Computed values

* Ga3Ca4Si in Pmm2: r²SCAN shear modulus 29.0 GPa, Young's modulus 71.4 GPa, Poisson ratio 0.23, density 3.21 g/cm³, hydrostatic bulk modulus 43.7 GPa, universal anisotropy index 0.37
* Zr3HfSc6 in P21/m: r²SCAN nearest neighbours (Sc–Zr) 2.87 Å, nearest neighbours (Sc–Hf) 3.03 Å, nearest neighbours (Sc–Sc) 3.14 Å
* Rb2V4O9 in P42/m: HSE calculated least direct gap 3.80 eV
* ZnRh2Ni in Cm: HSE calculated band gap 0.00 eV
* Lu2SrK7B15O30 in R32: r²SCAN gap slope with pressure 12.3 meV/GPa, calculated gap slope with log volume -0.65 eV, calculated least direct gap slope with log volume -0.57 eV, hydrostatic bulk modulus 52.7 GPa
* GaRh4Mg2Si in P4/mmm: r²SCAN resistivity times mean free path along worst axis 20.2 ×10⁻¹⁶ Ω m²
* CoPO4·H2O in C2/c: r²SCAN+U energy above hull 8 meV/atom, density 3.29 g/cm³
* PuLi4O5 in I4/m: r²SCAN+U magnetic moment 0.00 μB per atom
* Cu2BaGe2O7 in Pnma: r²SCAN elastic constant (C44) 54.5 GPa, elastic constant (C55) 35.0 GPa, elastic constant (C66) 42.9 GPa
* CuAl2O4 in Cm: r²SCAN+U calculated least direct gap 0.64 eV
* PdRhLa2Ge4 in Amm2: r²SCAN nearest neighbours (Rh–Ge) 2.43 Å, nearest neighbours (Pd–Ge) 2.47 Å, nearest neighbours (La–Ge) 3.28 Å
* τ-boride Ni21Sc2B6: r²SCAN interband ε2 (0.5 eV) 94, interband ε2 (0.75 eV) 80, interband ε2 (1 eV) 55, interband ε2 (1.25 eV) 29, interband ε2 (1.5 eV) 24, interband ε2 (2 eV) 18
* bismuth orthoborate in Pna21: r²SCAN electron density of states mass 1.7 m_e, effective density of conduction states at 300 K 5.7e+19 per cm³, distance to the next conduction band 0.27 eV, hole mass 1.7 m_e, hole density of states mass 3.3 m_e, effective density of valence states at 300 K 1.5e+20 per cm³
* infinite-layer NiLaO2: r²SCAN+U log moment slope with log volume 0.42, hydrostatic bulk modulus 152 GPa
* Rh3ZrSc2 in P4/mmm: r²SCAN reflectance (450 nm) 32 %, reflectance (550 nm) 42 %, reflectance (633 nm) 52 %, reflectance (650 nm) 53 %
* Zr3O3N2 in Cm: r²SCAN r2SCAN gap without the coupling 3.08 eV
* C4H4BrKN2O3 in P21/c: r²SCAN+rVV10 hole mass (at 12° from c) 22 m_e, hole mass (at 12° from the normal to the bc plane) 22 m_e
* La3N2S in P-3m1: r²SCAN absorption of a small sphere in water (400 to 700 nm) 5.2 μm²/μm³, absorption of a small sphere in water (700 to 1350 nm) 24 μm²/μm³
* Ni3Ge in I4/mmm: r²SCAN width of hyperbolic range 0.00 eV, mean interband ε2 from 800 to 2500 nm 38
* YIrCuGe2 in I-4m2: r²SCAN states at Fermi level with spin-orbit coupling 0.62 per eV per atom
* Ba3MgTiWO9 in P63mc: r²SCAN electron density of states mass 1.5 m_e, effective density of conduction states at 300 K 4.6e+19 per cm³, distance to the next conduction band 0.10 eV, hole mass 3.3 m_e, hole density of states mass 3.1 m_e, effective density of valence states at 300 K 1.4e+20 per cm³
* NP-SnPtLa: r²SCAN electrons per atom (filled shells, La 5d) 2.1, band centre from the Fermi level (filled shells, La 5d) -2.49 eV, electrons per atom (filled shells, La 4f) 0.2, band centre from the Fermi level (filled shells, La 4f) -1.84 eV, electrons per atom (filled shells, Pt 5d) 9.0, band centre from the Fermi level (filled shells, Pt 5d) -3.28 eV
* Ir3FeLa2As4 in P-4m2: r²SCAN electrons per atom (filled shells, Ir 5d) 8.0, band centre from the Fermi level (filled shells, Ir 5d) -3.10 eV, electrons per atom (filled shells, As 4s) 1.5, band centre from the Fermi level (filled shells, As 4s) -12.09 eV, electrons per atom (filled shells, As 4p) 3.5, band centre from the Fermi level (filled shells, As 4p) -4.53 eV
* ZnIr2Hf in Fm-3m: r²SCAN unscreened plasma energy of free electrons 2.41 eV, lowest plasmon 15.28 eV, plasmonic quality −ε1/ε2 at 633 nm 0.29, sunlight absorbed by an opaque piece 43 %, daylight through a 10 nm film 29 %, mean interband ε2 from 800 to 2500 nm 42